formula  space group  case  method  γ_surf [J/m2]
(100)-oriented SrAu₂Ga₂ surface  #129  top layer SrAu₂Ga₂, then SrAu₂Ga₂  DFT-r2SCAN  0.87
TmMo6Se8  R-3  (11-20) surface, ending in Se over Se and Mo  DFT-r2SCAN  0.43